{"formula": "calcium nitride chloride", "sg": "R3̄m", "case": "conduction-band electrons", "xc": "r2SCAN+SOC", "Seebeck coefficient at 900 K (doping 1e+18 per cm³) [μV/K]": -682, "Seebeck coefficient at 900 K (doping 1e+19 per cm³) [μV/K]": -484, "Seebeck coefficient at 900 K (doping 1e+20 per cm³) [μV/K]": -289, "Seebeck coefficient at 900 K (doping 1e+21 per cm³) [μV/K]": -117}
{"formula": "monoclinic barium disilicate", "case": "conduction-band electrons", "xc": "HSE06+SOC", "Seebeck coefficient at 900 K (doping 1e+18 per cm³) [μV/K]": -539, "Seebeck coefficient at 900 K (doping 1e+19 per cm³) [μV/K]": -342, "Seebeck coefficient at 900 K (doping 1e+20 per cm³) [μV/K]": -157}
{"formula": "Ag₂InF₅", "sg": "Cmcm", "case": "conduction-band electrons", "xc": "HSE06+SOC", "Seebeck coefficient at 900 K (doping 1e+18 per cm³) [μV/K]": -557, "Seebeck coefficient at 900 K (doping 1e+19 per cm³) [μV/K]": -360, "Seebeck coefficient at 900 K (doping 1e+20 per cm³) [μV/K]": -175}
{"formula": "NaBr·2H₂O", "sg": "P2₁/c", "case": "valence-band holes", "xc": "HSE06+SOC", "remark": "The holes are so heavy that they may hop rather than move in bands, which the calculation assumes", "Seebeck coefficient at 900 K (doping 1e+18 per cm³) [μV/K]": 833, "Seebeck coefficient at 900 K (doping 1e+19 per cm³) [μV/K]": 635, "Seebeck coefficient at 900 K (doping 1e+20 per cm³) [μV/K]": 437, "Seebeck coefficient at 900 K (doping 1e+21 per cm³) [μV/K]": 239}